r2SCAN0 run on MgS2 in Pa-3, +1% biaxial strain in the (001) plane finished: calculated smallest direct gap = 4.728 eV
DFT-r2SCAN run on Mg2SnGeS6 in R3 finished: calculated smallest direct gap = 1.693 eV